DFT results

formula	symmetry	system	method	remark	result
threefold-coordinated Si with a dangling bond and three Si neighbours near the interface of SiO2 with Si0.75Ge0.25(001) pseudomorphically strained to Si	-	0.8 Å into the Si0.75Ge0.25 from interface 2, total charge +1, reaction: Si-H + H on an anion → bare Si + H2	r²SCAN + harmonic transition-state theory	one path at one site in one model; the H2 is bound to the site; only H's modes are counted; no tunnelling; the same calculation in HSE06 missed its lab check	KIE (k_H/k_D) of the reverse reaction at 125 °C 1.8; KIE (k_H/k_D) of the reverse reaction at 400 °C 1.8
free-standing (101) slab of polar orthorhombic (Pca21) HfO2 with 8 cation layers	-	polar c axis, 1×2 supercell, 1 OH⁻ adsorbed on the positive surface and as many H⁺ on the negative surface per 73 Å² cell	LDA on r²SCAN+rVV10 geometries	not checked against measurements	bulk energy of the parent phase with respect to monoclinic P21/c bulk 48.6 meV per cation
In-Ga-Zn oxide (amorphous, 4:2:3 metal atomic ratio)	-	Ga atom (bonded to 4 O; 2.19 Å from the defect) at interstitial H (charge -1; as a hydroxyl; nearest metals Ga at 2.2 Å, Zn at 2.2 Å, Ga at 2.5 Å, Zn at 2.6 Å and In at 3.1 Å)	DFT-r2SCAN	not checked against measurements; a learned potential made the glass; metals trap two of the electrons, and in HSE06 such forms are almost never as stable as charge +1; includes a lasting rearrangement of the glass; without the cell's charged background, about 0.2 eV higher per unit of positive charge; with the core hole its sign may differ	Ga 1s binding energy shift without final-state effects, relative to the Ga average in the defect-free film -0.15 eV; initial-state Ga 1s core-level shift (CLS) from the same atom's binding energy in the pristine structure -0.49 eV
gas-phase dissociative electron attachment e⁻ + Hguan → (CH3)2NC(NH)NCH(CH3)2 + iPr⁻	-	parent molecule: N,N'-diisopropyl-N'',N''-dimethylguanidine	ωB97M-V//ωB97X-D3(BJ)	not checked against measurements	reaction threshold energy from thermochemistry at 0 K 3.62 eV
In-Ga-Zn oxide (amorphous, 2:1:2 metal atomic ratio)	-	O atom (bonded to 1 In, 1 Ga and 2 Zn; 3.55 Å from the defect) at interstitial H (charge -1; as a hydroxyl; nearest metals Ga at 2.5 Å, Ga at 2.6 Å, Zn at 2.7 Å, Zn at 2.7 Å and Zn at 3.0 Å)	DFT-r2SCAN	not checked against measurements; a learned potential made the glass; it may ionize in a larger cell; metals trap two of the electrons, and in HSE06 such forms are almost never as stable as charge +1; includes a lasting rearrangement of the glass; without the cell's charged background, about 0.2 eV higher per unit of positive charge; with the core hole its sign may differ	O 1s binding energy shift without final-state effects, relative to the O average in the defect-free film 0.75 eV; initial-state O 1s core-level shift (CLS) from the same atom's binding energy in the pristine structure -0.09 eV
V_O defect in the interface region of a-SiO2 on a-InGaZnO4, interface model 2	-	at a depth of 3.0 Å in amorphous SiO2 from interface 2, 2-fold coordinated by Si	DFT-HSE06	one site in one model	spin-only total magnetic moment of the supercell, charge state +1 1 Bohr magnetons; minimum silicon–silicon separation across the vacancy in the +1 charge state 2.93 angstrom; maximum Hirshfeld spin moment on a single atom (Si), charge state +1 0.57 Bohr magnetons
amorphous InGaZnO4 of low density (4.75 g/cm³)	-	O atom (of a hydroxyl; neighbours In at 2.22 Å (which has 5 O), In at 2.27 Å (5 O), In at 2.33 Å (5 O); H at 0.980 Å; 0.98 Å from the defect) at an O vacancy holding two H (charge +2; as one H on metal and a hydroxyl; the missing O was bonded to 2 In, 1 Ga and 1 Zn; nearest metals Ga at 1.9 Å, In at 2.2 Å, In at 2.6 Å, Zn at 2.6 Å and Zn at 3.5 Å)	LAK on r²SCAN geometries	such values missed their lab check; a learned potential made the glass	C_Q(¹⁷O) -5.58 MHz; EFG asymmetry parameter η 0.65
COOH/Ir(111)	-	-	r²SCAN+rVV10//rev-vdW-DF2	the same calculation in rev-vdW-DF2 missed its lab check	ΔE_f (vs. H2O(g), CH4(g), H2(g)) 1.05 eV
gas-phase dissociative electron attachment e⁻ + NiCpH → NiCp⁻ + H	-	-	ωB97M-V//ωB97X-D3(BJ)	not checked against measurements; a ground state's spin is unsure	reaction threshold energy from thermochemistry at 0 K 2.14 eV
isolated K⁰–Rh⁰ atom pair	-	classical trajectories on the repulsive branch of the lowest potential curve found, K impinging on stationary Rh, laboratory impact energy	scalar-relativistic r²SCAN	not checked against measurements	−(1/N)(dE/dx)_n at E = 138 eV 209 eV Å²; −(1/N)(dE/dx)_n at E = 414 eV 395 eV Å²; −(1/N)(dE/dx)_n at E = 1380 eV 723 eV Å²; −(1/N)(dE/dx)_n at E = 4140 eV 1070 eV Å²
the reaction Ru(CO)4* → Ru(CO)3* + CO* on Ru(0001)	-	-	optB88-vdW//rev-vdW-DF2	the same calculation in rev-vdW-DF2 missed its lab check; it probably has a faster way to split; an earlier saddle may be higher	E_a from the adsorbed reactant 0.10 eV; saddle-point energy with respect to the gaseous reactant -3.81 eV
(2×1)-reconstructed Ge(100) surface with each dimer capped by one OH and one H and all OH on the same side of the row	-	band of the Ge-H stretch of GeH bonded to three Ge (3 modes per cell) at the reacting site before the step O-H* + HfCl4 → O-HfCl3* + HCl, simulation cell of 1.3 nm²	rev-vdW-DF2	-	mean internuclear distance r of the bonds taking part in the stretch 1.555 angstrom
hydrogen loss from adsorbed (CH3)3CNH2 ((CH3)3CNH2* → (CH3)3CNH* + H*) on the Mo/Si-terminated (110) slab of tetragonal MoSi2	-	-	harmonic transition-state theory on r²SCAN+rVV10//rev-vdW-DF2	the same calculation in rev-vdW-DF2 missed its lab check on barriers	log10(k_f/s⁻¹) at 200 °C -0.8; log10(k_f/s⁻¹) at 300 °C 1.5; log10(k_f/s⁻¹) at 400 °C 3.2; common logarithm of the rate constant of the back reaction in s⁻¹ per site, at 300 °C and unit coverages 2.0; log10 of the reactive sticking probability at 300 °C -3.8
alpha-aluminum oxide	R-3c	In dopant on an Al site	r²SCAN with HSE06 band edges	a further charge may be stable	highest stable charge state 0.00 e; lower end of the stable charge-state range -2 e
Ti_Ga with added H near the a-Al2O3/a-InGa3Zn2O8 interface	-	within non-crystalline InGa3Zn2O8, 2.2 Å from interface no. 1	DFT-r2SCAN	one site in one model; not checked against measurements	hydrogen binding energy (positive when bound, relative to the free atom) for E_F at the top of the valence band of amorphous InGa3Zn2O8 4.45 eV; energy gain on capture of a free H atom (positive if bound), Fermi level at the centre of the a-InGa3Zn2O8 gap 3.60 eV; energy gain on capture of a free H atom (positive if bound), Fermi level at the a-InGa3Zn2O8 conduction band minimum 2.74 eV
reaction 3 RhCl(PF3)2(g) + 11/2 SiH4(g) → Rh3Si4(s) + 6 PF3(g) + 3/2 SiCl2(g) + 11 H2(g)	-	-	ωB97M-V with measured sublimation enthalpies and rev-vdW-DF2's formation energy of the solid	this method missed its lab check	enthalpy of reaction at 298 K -7.62 eV
CF4 on 1 ML CH3-capped Si(111) (one CH3 atop each top Si)	-	molecular adsorption, coverage 0.87 nm⁻²	r²SCAN+rVV10	-	net Bader charge of the adsorbate -0.02 e; adsorption-induced vacuum level shift -0.02 eV
gaseous SiH3(SiMe3)	-	name: (trimethylsilyl)silane	ωB97M-V without VV10//ωB97X-D3(BJ)	not checked against measurements	static isotropic electronic polarizability α_iso 14.5 Å³
O impurity on an interstitial site at the 35.4° Σ27 (1 -4 1)/(-11 -4 5) asymmetric boundary in bcc Mo	-	MLIP stability rank 83/87 (rank 1 most stable), solute coverage 0.79 atoms/nm²	PBEsol + Landauer transport	the same calculation in r2SCAN missed its lab check on pure metals' clean boundaries; it moved off that site as it relaxed	solute contribution to the specific grain boundary resistance 0.040 fΩ m²; RA 0.949 fΩ m²; mean reflection coefficient for electrons arriving from the (1 -4 1) grain 54.8 %; mean reflection coefficient for electrons arriving from the (-11 -4 5) grain 54.1 %; areal Landauer conductance 0.5738 ×10¹⁵ S/m²
β-Si3N4(0001) with NH2 and NH coverages of 6.0 and 6.0 nm⁻²	-	band of the antisymmetric C-H stretch of CH3 bonded to N (the lower in wavenumber of 2 such; one mode per cell) at the reacting site after the step N-H* + SiMe2(NMe2)2 → N-SiMe(NMe2)2* + CH4, simulation cell of 1.5 nm²	DFT-PBEsol	such values missed their lab check in r2SCAN+rVV10; the product may have lower forms	harmonic frequency 2915 cm^-1
alpha-beryllium oxide	-	Zn dopant on a Be site	r²SCAN with HSE06 band edges	-	zero-phonon line for hole capture in charge state -2 8.37 eV; Franck–Condon shift for hole capture at charge -2 1.86 eV; average phonon energy for hole capture in charge state -2 84 meV; lower limit of the Huang-Rhys parameter for hole capture at q = -2 22.1; classical NMP hole-capture barrier (initial charge state -2) 5.71 eV; 300 K emission peak width (FWHM) for capture of a VBM hole by the -2 charge state 0.97 eV
a-SiO2 with 4.1 OH/nm²	-	reaction O-H* + SiMe3(NMe2) → O-SiMe3* + HNMe2 (first ligand exchange), surface supercell of 1.45 nm²	r²SCAN+rVV10	one patch of a glass that a learned potential made; the saddle covers only a later part of the step	zero-point correction to the activation barrier, from the start of the path 0.00 eV; zero-point vibrational energy (ZPVE) correction to the TS energy, relative to the separated reactants 0.03 eV
tetragonal P42/nmc ZrO2 with Ba substituting 3.12% of the cation sites and charge-compensating vacancies on 1.56% of the O sites	-	in-plane lattice fixed to the polar phase's (111) plane at +2% biaxial strain, most stable orientation of this phase, one Zr31BaO63 special quasirandom structure	DFT-r2SCAN	not checked against measurements; the tetragonal cell is distorted, and is tetragonal only on average	shortest cell edge in the pseudocubic setting 5.141 angstrom; middle pseudocubic lattice parameter 5.167 angstrom; long-axis lattice parameter of the pseudocubic cell 5.266 angstrom
a single Rh adatom at a B step (with a triangular microfacet), with Sn in every second site of its edge, of Rh(111)	-	-	DFT-PBEsol	the adatom is metastable, as it's lower once it enters or rearranges the surface; the added element's arrangement is assumed	step attachment energy at the ascending step edge, relative to the terrace (negative if bound to the step) -0.988 eV